First-principles data

r²SCAN+rVV10 predicts that Y2S3 (diyttrium trisulfide) (space group P-4m2, tetragonal) has a D_calc of 4.10 g/cm3 and a cohesive energy of 5.97 eV per atom. In experiments on Y2S3 (P21/m), the cohesive energy is 5.91 eV per atom (heats of formation). In experiments on Y2S3 (δ, P21/m), the density is 3.87 g/cm³.

r²SCAN gives Ag2 Nb1 O3 (space group C2/m, monoclinic) a D_calc of 6.44 g/cm3, a formation energy with respect to competing phases of 103 meV/atom, a cohesive energy of 5.09 eV per atom and a density of states at the Fermi level of 0.14 per eV per atom.

r²SCAN predicts that Ga1 O5 Sc1 Si1 (space group P-1, triclinic) has a D_calc of 4.30 g/cm3, a formation energy with respect to competing phases of 57 meV/atom and a cohesive energy of 6.18 eV per atom.

r²SCAN+U gives Ir1 Mo3 O12 (space group P1, triclinic) a D_calc of 5.36 g/cm3 and a density of states at the Fermi level of 0.096 per eV per atom.

r²SCAN predicts that Cr1 Ge2 (space group Pnma, orthorhombic) has a D_calc of 7.04 g/cm3, a formation energy with respect to competing phases of 133 meV/atom, a cohesive energy of 3.62 eV per atom and a density of states at the Fermi level of 0.32 per eV per atom.

r²SCAN+rVV10 predicts that CaV2O6 (space group C2/m) has a D_calc of 3.65 g/cm3, a formation energy with respect to competing phases of 8 meV/atom and a cohesive energy of 6.08 eV per atom.

r²SCAN gives C3 Nb3 Sc1 (space group Pm-3m, cubic) a D_calc of 6.65 g/cm3, a cohesive energy of 7.09 eV per atom and a density of states at the Fermi level of 0.931 per eV per atom.

r²SCAN+rVV10 gives Ar1 Se2 (space group P6/mmm, hexagonal) a D_calc of 2.46 g/cm3, a formation energy with respect to competing phases of 181 meV/atom, a cohesive energy of 1.66 eV per atom and a density of states at the Fermi level of 0.01 per eV per atom.

r²SCAN+rVV10 predicts that La2 Mg2 Te5 (space group Pnma, orthorhombic) has a D_calc of 5.71 g/cm3, a formation energy with respect to competing phases of 44 meV/atom and a cohesive energy of 4.20 eV per atom.

r²SCAN gives MgV (space group Pmmn) (no spin) a D_calc of 3.26 g/cm3, a cohesive energy of 2.62 eV per atom and a density of states at the Fermi level of 0.981 per eV per atom.

r²SCAN gives Co1 Ge2 Ni2 (space group Pmn21, orthorhombic) a D_calc of 8.52 g/cm3, a formation energy with respect to competing phases of 17 meV/atom, a cohesive energy of 4.55 eV per atom and a density of states at the Fermi level of 0.50 per eV per atom.

r²SCAN+U gives Cu1 Li1 O2 (space group P21/c, monoclinic) a D_calc of 4.76 g/cm3 and a formation energy with respect to competing phases of -33 meV/atom.

r²SCAN gives MnFe6Ga6 (space group Immm) a D_calc of 7.52 g/cm3, a cohesive energy of 3.86 eV per atom and a density of states at the Fermi level of 0.327 per eV per atom.

r²SCAN gives O2 Sr1 Y1 (space group P21/m, monoclinic) a D_calc of 4.66 g/cm3, a formation energy with respect to competing phases of 59 meV/atom, a cohesive energy of 6.01 eV per atom and a density of states at the Fermi level of 0.08 per eV per atom.

r²SCAN+U gives Cr1 Fe1 O5 Sr2 (space group P-6m2, hexagonal) a D_calc of 4.47 g/cm3.

r²SCAN predicts that AlTaO4 (space group C2/m) has a D_calc of 6.41 g/cm3, a formation energy with respect to competing phases of 10 meV/atom and a cohesive energy of 7.00 eV per atom. As measured, AlTaO4 (alumotantite, Pbcn) has a density of 7.47 g/cm³.

r²SCAN+U gives Au2 Mn2 O5 (space group P-1, triclinic) a D_calc of 8.64 g/cm3, a formation energy with respect to competing phases of 34 meV/atom and a density of states at the Fermi level of 0.20 per eV per atom.

r²SCAN+rVV10 gives PtIn2GeS5 (space group Cmcm) a D_calc of 5.91 g/cm3, a formation energy with respect to competing phases of 117 meV/atom and a cohesive energy of 3.99 eV per atom.

r²SCAN gives BaMn2Sb2 (space group I4/mmm) a D_calc of 5.79 g/cm3, a formation energy with respect to competing phases of -98 meV/atom and a cohesive energy of 3.47 eV per atom.

r²SCAN gives CrSi (chromium monosilicide) (space group I41md, tetragonal) a D_calc of 5.22 g/cm3, a cohesive energy of 4.01 eV per atom and a density of states at the Fermi level of 0.105 per eV per atom. Measurements on CrSi (B20, P213) find a density of 5.38 g/cm³.

r²SCAN predicts that Mn1 N4 V1 Zn3 (space group C2, monoclinic) has a D_calc of 5.52 g/cm3, a formation energy with respect to competing phases of 68 meV/atom, a cohesive energy of 3.96 eV per atom and a density of states at the Fermi level of 0.07 per eV per atom.

r²SCAN+rVV10 predicts that Te3 Zn1 Zr1 (space group Pm, monoclinic) has a D_calc of 6.06 g/cm3, a formation energy with respect to competing phases of 24 meV/atom, a cohesive energy of 3.86 eV per atom and a density of states at the Fermi level of 0.09 per eV per atom.

r²SCAN+rVV10 predicts that Ge1 O7 Ta2 (space group C2/c, monoclinic) has a D_calc of 8.32 g/cm3, a formation energy with respect to competing phases of 45 meV/atom and a cohesive energy of 6.79 eV per atom.

r²SCAN predicts that TaPd2Ge3 (space group Cmcm) has a D_calc of 10.47 g/cm3, a formation energy with respect to competing phases of 306 meV/atom, a cohesive energy of 4.72 eV per atom and a density of states at the Fermi level of 0.45 per eV per atom.

r²SCAN+rVV10 predicts that Cu1 Ga1 Ge1 P3 (space group P21/c, monoclinic) has a D_calc of 4.36 g/cm3, a formation energy with respect to competing phases of 74 meV/atom and a cohesive energy of 3.84 eV per atom.

r²SCAN predicts that CuVO3 (space group R-3c) has a D_calc of 5.65 g/cm3, a cohesive energy of 5.21 eV per atom and a density of states at the Fermi level of 0.356 per eV per atom.

r²SCAN gives Sc2 W1 (space group P-3, trigonal) a D_calc of 7.10 g/cm3, a formation energy with respect to competing phases of 91 meV/atom, a cohesive energy of 5.25 eV per atom and a density of states at the Fermi level of 0.98 per eV per atom.

r²SCAN+rVV10 predicts that LaF (space group I41/amd) has a D_calc of 5.58 g/cm3, a formation energy with respect to competing phases of 80 meV/atom, a cohesive energy of 5.52 eV per atom and a density of states at the Fermi level of 0.48 per eV per atom.

r²SCAN+U gives MgPdV2O6 (space group C2/c) a D_calc of 4.86 g/cm3 and a formation energy with respect to competing phases of 62 meV/atom.

r²SCAN+U gives Ag2 Fe2 O5 Zr1 (space group P1, triclinic) a D_calc of 6.69 g/cm3, a formation energy with respect to competing phases of 98 meV/atom and a density of states at the Fermi level of 0.07 per eV per atom.

r²SCAN gives Hg1 O2 Rb2 (space group I4/mmm, tetragonal) a D_calc of 5.50 g/cm3, a formation energy with respect to competing phases of -246 meV/atom and a cohesive energy of 2.68 eV per atom.

r²SCAN+rVV10 gives CrRuTe3 (space group P2/m) a D_calc of 7.63 g/cm3, a formation energy with respect to competing phases of 84 meV/atom, a cohesive energy of 3.93 eV per atom and a density of states at the Fermi level of 0.16 per eV per atom.